1. a single Mn adatom at a close-packed step of Au(100): transition-state theory on RPBE with r2SCAN+rVV10's prefactor (remark: the same calculation in r2SCAN+rVV10 missed its lab check on barriers; the prefactor is assumed, and may be tenfold off; only a scale, as the barrier is under 3 kT) per-path rate constant for interlayer exchange down the step at 250 °C 3.6e+11 s⁻¹, per-path rate constant for interlayer exchange down the step at 400 °C 6.3e+11 s⁻¹